amorphous Zn47Sn33W20 oxide was studied in r2SCAN with HSE06's shift (remark: a learned potential made the glass), where its theoretical E$_{Tauc}$ equals 3.26 eV and its optical constant n at 633 nm equals 2.029.
(ZrO$_2$)$_{0.369}$(HfO$_2$)$_{0.302}$(Y$_2$O$_3$)$_{0.117}$(TiO$_2$)$_{0.212}$ glass was studied in r²SCAN (remark: a learned potential made the glass), where its static relative permittivity ε$_r$ equals 21.1.
(SnO$_2$)$_{0.788}$(Ga$_2$O$_3$)$_{0.176}$(In$_2$O$_3$)$_{0.036}$ glass was studied in r2SCAN+rVV10 (remark: a learned potential made the glass), where its ρ equals 6.396 g/cc, its modulus of elasticity equals 138 GPa, its average cation coordination number equals 5.60, its bond length averaged over all bonds equals 2.037 Å and its formation energy per atom equals -1.82 eV atom⁻¹.
Within r2SCAN+rVV10, amorphous Hf60Al16Zr16Ba8 oxide (remark: a learned potential made the glass) is found to have a ρ of 7.521 g/cc, a modulus of elasticity of 130 GPa, an average cation coordination number of 6.25, a bond length averaged over all bonds of 2.154 Å and a formation energy per atom of -3.62 eV atom⁻¹.
Within r2SCAN+rVV10, Sn$_{15}$Ga$_{11}$Te$_{74}$ glass (remark: a learned potential made the glass) is found to have a ρ of 5.729 g/cc, a modulus of elasticity of 21.8 GPa, a ⟨CN⟩ of 2.82, a bond length averaged over all bonds of 2.844 Å and a formation energy per atom of -0.0892 eV atom⁻¹.
glassy Zr-Si-Sr-O (cation ratio Zr:Si:Sr = 76:15:9) was studied in r2SCAN+rVV10 (remark: a learned potential made the glass), where its ρ equals 4.978 g/cc, its modulus of elasticity equals 117 GPa, its average cation coordination number equals 6.23, its bond length averaged over all bonds equals 2.134 Å and its formation energy per atom equals -3.53 eV atom⁻¹.
Si$_{0.74}$Al$_{0.26}$O$_{0.994}$N$_{0.584}$ glass was studied in r2SCAN+rVV10 (remark: a learned potential made the glass), where its ρ equals 2.853 g/cc, its modulus of elasticity equals 147 GPa, its average cation coordination number equals 4.08, its bond length averaged over all bonds equals 1.721 Å and its formation energy per atom equals -2.24 eV atom⁻¹.
(ZnO)$_{0.621}$(In$_2$O$_3$)$_{0.242}$(SnO$_2$)$_{0.137}$ glass was studied in r2SCAN+rVV10 (remark: a learned potential made the glass), where its ρ equals 6.265 g/cc, its modulus of elasticity equals 104 GPa, its average cation coordination number equals 4.92, its bond length averaged over all bonds equals 2.071 Å and its formation energy per atom equals -1.66 eV atom⁻¹.
Within r2SCAN with HSE06's shift, (SnO$_2$)$_{0.551}$(MgO)$_{0.251}$(Ga$_2$O$_3$)$_{0.108}$(In$_2$O$_3$)$_{0.09}$ glass (remark: a learned potential made the glass) is found to have an optical constant n at 633 nm of 1.974.
Ge$_{15}$As$_{11}$Se$_{55}$S$_{19}$ glass was studied in r2SCAN with HSE06's shift (remark: a learned potential made the glass; this method failed a lab check: Tauc gap, between like materials), where its theoretical E$_{Tauc}$ equals 1.90 eV.
Within r²SCAN, (Al$_2$O$_3$)$_{0.515}$(SiO$_2$)$_{0.303}$(HfO$_2$)$_{0.182}$ glass (remark: a learned potential made the glass) is found to have a static relative permittivity ε$_r$ of 8.85.
Within r2SCAN+rVV10, (Al$_2$O$_3$)$_{0.591}$(La$_2$O$_3$)$_{0.227}$(SrO)$_{0.182}$ glass (remark: a learned potential made the glass) is found to have a ρ of 4.193 g/cc, a modulus of elasticity of 94.7 GPa, an average cation coordination number of 5.11, a bond length averaged over all bonds of 2.121 Å and a formation energy per atom of -3.38 eV atom⁻¹.
B$_{0.67}$Al$_{0.33}$O$_{1.036}$N$_{0.309}$ glass was studied in r²SCAN (remark: a learned potential made the glass), where its static relative permittivity ε$_r$ equals 5.73.
(Ta$_2$O$_5$)$_{0.35}$(TiO$_2$)$_{0.571}$(Ga$_2$O$_3$)$_{0.079}$ glass was studied in r2SCAN with HSE06's shift (remark: a learned potential made the glass), where its theoretical E$_{Tauc}$ equals 4.28 eV and its optical constant n at 633 nm equals 2.210.
Within r²SCAN, non-crystalline Co$_{70}$Zr$_{15}$P$_{15}$ (remark: a learned potential made the glass) is found to have a ρ of 7.923 g/cc, a ⟨CN⟩ of 12.1, a bond length averaged over all bonds of 2.595 Å and a formation energy per atom of -0.250 eV atom⁻¹.
Within r2SCAN with HSE06's shift, Si$_{33}$S$_{67}$ glass (remark: a learned potential made the glass) is found to have an optical constant n at 1550 nm of 1.840.
(Ga$_2$O$_3$)$_{0.325}$(SiO$_2$)$_{0.384}$(SnO$_2$)$_{0.291}$ glass was studied in r²SCAN (remark: a learned potential made the glass), where its static relative permittivity ε$_r$ equals 10.0.
(Al$_2$O$_3$)$_{0.258}$(HfO$_2$)$_{0.453}$(SiO$_2$)$_{0.289}$ glass was studied in r²SCAN (remark: a learned potential made the glass), where its static relative permittivity ε$_r$ equals 10.4.
HfO$_{0.938}$N$_{0.708}$ glass was studied in r²SCAN (remark: a learned potential made the glass), where its static relative permittivity ε$_r$ equals 23.2.
Within r2SCAN+rVV10, Si$_{0.82}$Y$_{0.13}$Mg$_{0.05}$O$_{0.846}$N$_{0.692}$ glass (remark: a learned potential made the glass) is found to have a ρ of 3.139 g/cc, a modulus of elasticity of 145 GPa, an average cation coordination number of 4.32, a bond length averaged over all bonds of 1.834 Å and a formation energy per atom of -2.16 eV atom⁻¹.
Within r2SCAN+rVV10, (B$_2$O$_3$)$_{0.392}$(Al$_2$O$_3$)$_{0.275}$(SiO$_2$)$_{0.333}$ glass (remark: a learned potential made the glass) is found to have a ρ of 2.271 g/cc, a modulus of elasticity of 60.2 GPa, an average cation coordination number of 3.66, a bond length averaged over all bonds of 1.588 Å and a formation energy per atom of -2.81 eV atom⁻¹.
amorphous Co68B21Si11 was studied in r²SCAN (remark: a learned potential made the glass), where its ρ equals 7.775 g/cc, its ⟨CN⟩ equals 11.9, its bond length averaged over all bonds equals 2.393 Å and its formation energy per atom equals -0.0585 eV atom⁻¹.
(Bi$_2$O$_3$)$_{0.63}$(Ta$_2$O$_5$)$_{0.37}$ glass was studied in r2SCAN+rVV10 (remark: a learned potential made the glass), where its ρ equals 8.437 g/cc, its modulus of elasticity equals 64.7 GPa, its average cation coordination number equals 5.69, its bond length averaged over all bonds equals 2.191 Å and its formation energy per atom equals -2.13 eV atom⁻¹.
Within r2SCAN with HSE06's shift, Si$_{52}$N$_{38}$O$_{10}$ glass (ρ = 2.454 g/cm³) (remark: a learned potential made the glass; this method failed a lab check: refractive index) is found to have an optical constant n at 633 nm of 2.523.